At the DFT (PBEsol) level, Na_i diffusion in wurtzite gallium(III) nitride (path: the lowest for long-range travel along one line, charge +1) (remark: not checked against measurements) shows an E_mig of 2.33 eV, a ΔVm (> 0 if the migration barrier rises under compression) of 4.8 Å3, a rate of change of the diffusion barrier with equibiaxial tensile strain in the (001) plane of -198 meV/% and a strain sensitivity of the diffusion (migration) barrier, ∂Em/∂ε, uniaxial stress along [100], tension positive of -67 meV/%.

At the r²SCAN+rVV10 level, a single Ag adatom on suspended graphene with one C vacancy, biaxially stretched by 6% (in its adsorbed configuration) shows a Bader charge on the Ag atom of 0.52 e, a Hirshfeld magnetic moment of Ag of 0.55 μB, a total magnetic moment of 3 μB and a nearest-neighbor Ag–C distance of 2.12 Å.

At the HSE06 ΔSCF level, an O atom (bonded to 2 Si at 1.65 to 1.66 Å with an angle of 138°; 2.3 Å from the defect's centre; 0.1 Å into the Si from the Si/SiO2 interface at the channel's upper face) at a Si dangling bond (backed by two Si and one O) with added Cl (charge 0; 0.2 Å into the Si from the Si/SiO2 interface at the channel's upper face) in a stack of HfO2/SiO2 gate stack on Si(001) (remark: atoms' shifts narrowly missed their lab check; one small model of the interface; includes this model's interface dipole) shows an O 1s XPS chemical shift from the mean line inside the amorphous SiO2 on the top face of the channel in the defect-free stack of -0.84 eV.

According to DFT (r2SCAN), an O atom (bonded to 3 Ga; 2.66 Å from the defect) at an O vacancy holding two H (charge 0; as two H on metals; the missing O was bonded to 3 Ga; nearest metals Ga at 1.7 Å, Ga at 1.9 Å, Ga at 2.1 Å, Ga at 2.9 Å and Ga at 3.2 Å) in glassy Ga2O3 (remark: not checked against measurements; a learned potential made the glass; with the core hole its sign may differ) has an O 1s binding energy shift in the initial-state approximation, relative to the O mean in the pristine film of -0.46 eV and an O 1s binding energy shift without final-state effects, relative to the same atom in the absence of the defect of 0.06 eV.

At the ωB97M-V//ωB97X-D3(BJ) level, the gas-phase dissociation SiH2ClI⁻ → SiH2Cl⁻ + I (remark: not checked against measurements) shows an energy of dissociation at 0 K of 1.96 eV.

At the optB88-vdW//rev-vdW-DF2 level, an adlayer of atomic N on Si-terminated CoSi2(111) (1.12 nm² cell) (remark: not checked against measurements; the surface itself rearranges; lies above a mixture of thinner and denser layers in rev-vdW-DF2) shows an E_form per adsorbate (mean, 3.6 nm⁻², N2(g) reference) of 0.09 eV.

According to ωB97M-V/SMD//B3LYP-D4, the aqueous cleavage of the Ge-H bond of Ge(GeH3)2(SiH3)-H (a cluster model of SiGe) by OH⁻ (3 further explicit waters, etchant at 1 mol/L, direct path with no adduct) (remark: this method missed its lab check; no saddle was found, so a constrained structure stands in for it) has a Gibbs free energy change from the isolated reactants to the first transition state, where the germanium–oxygen bond forms and the germanium–hydrogen bond breaks, at 25 °C of 122.6 kJ/mol.

At the HSE06 ΔSCF on r²SCAN geometries level, an O atom (neighbours In at 2.10 Å (which has 5 O), In at 2.15 Å (5 O), In at 2.18 Å (4 O); 2.34 Å from the defect) at an O vacancy holding one H (charge -1; as H on metal; the missing O was bonded to 2 In, 1 Ga and 1 Zn; nearest metals Zn at 1.8 Å, In at 1.8 Å, Zn at 2.5 Å, In at 2.7 Å and In at 3.5 Å) in amorphous In-Ga-Zn oxide (In:Ga:Zn = 4:1:1) (remark: not checked against measurements; a learned potential made the glass; it may ionize in a larger cell; metals trap two of the electrons, and in HSE06 such forms are almost never as stable as charge +1; without the cell's charged background, about 0.2 eV higher per unit of positive charge) shows an O 1s XPS binding energy shift vs. the mean over O atoms in the defect-free film of -1.02 eV.

According to CCSD(T)//ωB97X-D3(BJ), the gas-phase dissociative electron attachment e⁻ + CF2=C=CF2 → C3F3 + F⁻ (parent molecule: tetrafluoroallene) (remark: not checked against measurements) has a thermodynamic threshold (T = 0 K) of 1.71 eV.

At the HSE06 on r²SCAN geometries level, an O atom (neighbours Zn at 1.84 Å (which has 3 O), Zn at 1.97 Å (5 O), In at 2.08 Å (5 O); 2.98 Å from the defect) at an O vacancy holding one H (charge +1; as H on metal; the missing O was bonded to 2 In, 1 Ga and 1 Zn; nearest metals Ga at 1.7 Å, In at 2.4 Å, Zn at 2.6 Å, In at 2.8 Å and Zn at 3.2 Å) in glassy InGaZnO4 (remark: such values missed their lab check; a learned potential made the glass; the sign means little, as η is near 1) shows a NQCC C_Q for ¹⁷O of 4.17 MHz and an electric-field-gradient (EFG) asymmetry η of 0.92.

At the transition-state theory with Eckart tunneling on PW6B95-D3(BJ)//ωB97X-D3(BJ) level, the protonolysis reaction WO2Cl2(g) + CH3OH(g) → WO2(CH3O)Cl(g) + HCl(g) (remark: the same calculation in ωB97M-V missed its lab check on rates) shows a decadic logarithm of the reaction rate constant in cm³ per molecule per second at 100 °C in the high-pressure limit of -17.8, a decadic logarithm of the reaction rate constant in cm³ per molecule per second at 200 °C in the high-pressure limit of -17.1, a decadic logarithm of the reaction rate constant in cm³ per molecule per second at 300 °C in the high-pressure limit of -16.6 and a decadic logarithm of the reaction rate constant in cm³ per molecule per second at 400 °C in the high-pressure limit of -16.2.

According to HSE06 on r²SCAN+rVV10 geometries, tetragonal (P42/nmc) ZrO2:Y with Y at a cation-site fraction of 6.25% and compensating V_O at an O-site fraction of 1.56% (film constrained in plane to the (001) net of the polar phase, biaxially strained by -1%, own lowest-energy orientation, alloy modeled by one Zr30Y2O63 SQS) (remark: not checked against measurements) has a calculated energy gap (counting any defect levels) of 5.65 eV.

At the scalar-relativistic r²SCAN level, an isolated Hf⁰–Ir⁰ atom pair (unrestricted formalism, lowest electronic state obtained) shows a ⟨S²⟩ value at R = 1 Å of 0.86, a ⟨S²⟩ value at R = 1.1 Å of 0.81, a ⟨S²⟩ value at R = 1.2 Å of 0.79, a ⟨S²⟩ value at R = 1.3 Å of 0.75, a ⟨S²⟩ value at R = 1.4 Å of 0.75 and a ⟨S²⟩ value at R = 1.5 Å of 0.76.

According to DFT (r2SCAN), an O atom (bonded to 1 In, 1 Ga and 2 Zn; 3.37 Å from the defect) at an O vacancy (charge +2; the missing O was bonded to 1 Ga and 3 Zn; nearest metals Zn at 2.1 Å, Ga at 2.3 Å, Zn at 2.5 Å, Zn at 2.6 Å and Zn at 3.1 Å) in amorphous multicomponent oxide with In, Ga and Zn cations in a mole ratio of 1:3:6 (remark: not checked against measurements; a learned potential made the glass; includes a lasting rearrangement of the glass; without the cell's charged background, about 0.2 eV higher per unit of positive charge; with the core hole its sign may differ) has an O 1s binding energy shift in the initial-state approximation, relative to the O mean in the pristine film of -0.22 eV and an O 1s binding energy shift without final-state effects, relative to the same atom in the absence of the defect of -0.06 eV.

At the PBEsol on HSE06 geometries level, a vacancy on the oxygen sublattice in bixbyite indium sesquioxide (charge +1, spin 1/2, about C1 symmetry, nucleus: In with 5 O at 2.07 to 2.20 Å, 3.56 Å from the atom with the most spin) (remark: probably depends on the cell's size; the isotropic part lacks core polarization) shows an A_iso(¹¹⁵In) of 394 MHz and a ¹¹⁵In dipolar hyperfine coupling T (A∥ = A_iso + 2T) of 3.72 MHz.

At the r²SCAN+rVV10 level, ZrO2 (Pca2₁) ((111) film, +1% epitaxial strain) shows a volume per cation of 34.29 Å3, a mean polar off-site displacement of the anion sublattice from fluorite of 0.278 Å and a mean in-plane stress (tensile positive) of 3.4 GPa.